{"compound": "YAG (Y3Al5O12)", "space_group": "Ia-3d", "system": "Se on O's site", "method": "HSE06", "nearest-neighbour Se–O distance, charge state +6 [angstrom]": 1.71, "off-center distance of the Se dopant, charge state +6 [angstrom]": 1.21, "nearest-neighbour Se–O distance, charge state +4 [angstrom]": 1.76, "off-center distance of the Se dopant, charge state +4 [angstrom]": 1.12, "nearest-neighbour Se–O distance, charge state +2 [angstrom]": 1.84, "off-center distance of the Se dopant, charge state +2 [angstrom]": 0.69}